First-principles data

crystal	symmetry	method	mean atomic volume [Å^3/atom]
Pb3ZrTi2O9	Cmm2	MACE-MPA-0 (machine-learned potential)	15